Computed values

DFT (HSE06) gives monoclinic Li3As4O12 (C2/m) (start: HSE06) a band gap of the HSE06 run from which G0W0 starts of 1.44 eV.